## dried amorphous SiO2, with strained, exposed Si and 1.4 free OH per nm², C atom (bonded to 3 H and O; C-O 1.44 Å; one of 2 alike) of intact adsorbed SiPh(OMe)3, coverage 0.69 per nm²
r2SCAN on r2SCAN+rVV10 geometries results
remark: one small patch, and a learned potential made the glass; the surface is metastable, as it has a lower form; at best metastable, as a reacted form is lower
atoms-in-molecules (AIM) charge on C in the ground state: 0.48 e
Q_Bader of C (final state, incl. core-hole charge): -0.59 e
screening electrons gained by the adsorbate with the core hole (Bader count, which overstates charge transfer): 0.07
spread of the C 1s initial-state shifts across like atoms (highest minus lowest): 0.09 eV

## bare monoclinic HfO2(001), C atom (bonded to H and 2 O, and to O of the surface) of intact adsorbed HCOOH, coverage 0.95 per nm²
r2SCAN on r2SCAN+rVV10 geometries results
remark: the surface is metastable, as it has a lower form; at best metastable, as a reacted form is lower; a bond of the surface opens
atoms-in-molecules (AIM) charge on C in the ground state: 1.64 e
Q_Bader of C (final state, incl. core-hole charge): 0.49 e
screening electrons gained by the adsorbate with the core hole (Bader count, which overstates charge transfer): 0.75

## 4H-SiC, Ga atom occupying a Si lattice site adjacent to a Cl atom occupying a C lattice site, 4H polytype, charge +2, on the C site with 4 Si at 1.89 Å and the Si site with 4 C at 1.89 to 1.90 Å, atom: C with 3 Si at 1.85 to 1.87 Å and 1 Ga at 1.93 Å, 1.9 Å from the defect
DFT-r2SCAN results
QTAIM atomic charge of C in the ground state: -2.50 e
change in C Bader charge relative to the perfect crystal: 0.27 e